Calculated properties

According to LAK on r2SCAN geometries, an O atom (bonded to 1 In and 2 Ga; 3.42 Å from the defect) at interstitial H (charge -1; as H on metal; nearest metals Ga at 1.5 Å, In at 2.3 Å, Ga at 2.3 Å, Ga at 3.5 Å and Ga at 3.5 Å) in amorphous In-Ga-O with In:Ga = 1:5 (remark: such values missed their lab check; a learned potential made the glass; usually not the lowest form at this charge; includes a lasting rearrangement of the glass) has a quadrupole coupling C_Q of ¹⁷O of 5.22 MHz. According to HSE06 on r2SCAN geometries, an H on metal at an O vacancy holding two H (charge +2) in In-Ga-Zn oxide (amorphous, 3:1:2 metal atomic ratio) (remark: such values missed their lab check, which had only other elements; a learned potential made the glass; some sites include a lasting rearrangement of the glass) has a size of the quadrupole coupling C_Q of ²H (mean over 7 sites) of 0.048 MHz, a size of the quadrupole coupling C_Q of ²H (lowest of 7 sites) of 0.028 MHz, a size of the quadrupole coupling C_Q of ²H (highest of 7 sites) of 0.070 MHz and a scatter (1σ) of the size of the quadrupole coupling C_Q of ²H (over 7 sites) of 0.015 MHz. At the HSE06 level, a complex of a Ca-on-Ga substitution and an Al-on-Ga substitution in β-gallium oxide [C2/m] (charge +1, spin 1, on the Ga site with 6 O at a mean 2.00 Å and the Ga site with 6 O at a mean 2.00 Å, about C1 symmetry, nucleus: O with 2 Ga at 1.87 to 1.88 Å and 1 Al at 1.90 Å, 5.41 Å from the atom with the most spin) shows an isotropic ¹⁷O hyperfine coupling a of -8.36 MHz, an axial ¹⁷O hyperfine coupling b (A∥ = a + 2b) of -7.07 MHz, a quadrupole coupling eQVzz/h of ¹⁷O of 5.76 MHz, a field-gradient asymmetry η of 0.11, a net spin on the atom (in its Voronoi cell) of 0.080 electrons and a net s spin on the atom (in its PAW sphere) of 0.003 electrons. At the r2SCAN level, the (110) surface of TiO2 [I41/amd] (anatase structure, 16.0 Å slab, relaxed in the 1×1 cell, cut between atomic planes 1.34 Å apart, with Ti and O outermost on both sides, for the O atom 1.24 Å below the outermost atom) (remark: may depend on the slab's thickness; the clean faces are a reconstruction, which may need heat to form) shows an outward displacement from the bulk site of -0.03 Å, a lateral displacement from the bulk site of 0.39 Å, a Bader charge of -1.20 e and a shortest O-Ti distance of 1.858 Å. According to r2SCAN, decohesion between adjacent (101̄0) planes in trigonal silica [P3₁21] (α-quartz structure, cut between atomic planes 0.61 Å apart, with Si outermost on one side and O on the other) has a rigid separation energy (at a rigid opening of 0.15 Å) of 0.188 J/m², a rigid separation energy (at a rigid opening of 0.3 Å) of 0.683 J/m², a rigid separation energy (at a rigid opening of 0.45 Å) of 1.381 J/m², a rigid separation energy (at a rigid opening of 0.6 Å) of 2.198 J/m², a rigid separation energy (at a rigid opening of 0.72 Å) of 2.889 J/m² and a rigid separation energy (at a rigid opening of 0.8 Å) of 3.351 J/m². At the r2SCAN+rVV10 level, an S vacancy with added Cl near the interface of amorphous SiO₂ on monolayer MoS₂ (1.5 Å into the monolayer MoS2 from interface 1) (remark: one site in one model; one charge is only metastable; the same calculation in HSE06 missed its lab check) shows a transition level above valence band of monolayer MoS2 (0/-1) of 1.87 eV. At the DD-RSH-CAM level, a Cl interstitial defect in zircon-type ZrSiO₄ (remark: a lower state may be missing; an unsure finite-size correction; the carriers may be the host's own; a charge may not be stable; this method missed its lab check) shows a transition level above valence band (+5/+4) of 1.10 eV and a transition level below conduction band (+5/+4) of 6.90 eV. According to ωB97M-V//ωB97X-D3(BJ), the reactant-side complex along the gas-phase abstraction path from Nb(CH₃)₃Cl₂ + CH₃ to Nb(CH₃)₃Cl + CH₃Cl (doublet) (remark: not checked against measurements) has an enthalpy at 298 K relative to the separated reactants of -0.7 kJ/mol. At the r2SCAN level, a complex of a Si-on-Ga substitution and a Si-on-Ga substitution in 3C-gallium phosphide (charge +1, C2v symmetry, local vibrational mode: the 6th highest of 6, mostly of atoms other than the defect's Si and Si, in a phonon gap) shows a share of the mode's kinetic energy (on a P 2.32 Å from the defect's Si) of 0.35, a share of the mode's kinetic energy (on a P 2.29 Å from the defect's Si, the higher in share of 2 such) of 0.10, a share of the mode's kinetic energy (on a P 2.29 Å from the defect's Si, the lower in share of 2 such) of 0.09, a share of the mode's kinetic energy (on a P 2.28 Å from the defect's Si, the highest in share of 4 such) of 0.06, a share of the mode's kinetic energy (on a P 2.28 Å from the defect's Si, the 2nd highest in share of 4 such) of 0.06 and a share of the mode's kinetic energy (on a P 2.28 Å from the defect's Si, the 3rd highest in share of 4 such) of 0.05. At the RPBE level, magnesium diffusion along the Σ9 (114)[11̄0] symmetric tilt grain boundary in bcc Mo (remark: the same calculation in r2SCAN missed its lab check) shows a segregation energy from its most stable site in bulk Mo (negative if bound) of -1.07 eV. At the LAK on r2SCAN+rVV10 geometries level, 2H-WS2 (P63/mmc) with F on 6.25% of the S sites (2.3×10²¹ cm⁻³) (bulk layered crystal, periodic array of neutral dopants, at the undoped r2SCAN+rVV10 lattice, site symmetry m, no spin-orbit coupling) (remark: not checked against measurements; another form is close in energy, and other methods may prefer it) shows a calculated mean energy of the majority-spin impurity band in the gap (above the valence band edge) of 0.07 eV, a calculated bottom of the majority-spin impurity band in the gap (above the valence band edge) of -0.11 eV, a calculated top of the majority-spin impurity band in the gap (above the valence band edge) of 0.19 eV, a filling of the majority-spin impurity band in the gap of 100 %, a share on F of the majority-spin impurity band in the gap of 7 % and a share on F's neighbors of the majority-spin impurity band in the gap of 73 %. At the r2SCAN on HSE06 geometries level, a complex of a Zr-on-Hf substitution and a Si-on-Hf substitution in orthorhombic hafnium oxide [Pca2₁] (charge -1, spin 1/2, about C1 symmetry, nucleus: O with 1 Si at 1.68 Å and 2 Hf at 2.17 to 2.22 Å, 1.68 Å from the atom with the most spin) (remark: the electron may be partly the host's own; in a test radical the isotropic part was over 25% off the all-electron value) shows an isotropic ¹⁷O hyperfine coupling a of -68.8 MHz and an axial ¹⁷O hyperfine coupling b (A∥ = a + 2b) of -10.5 MHz.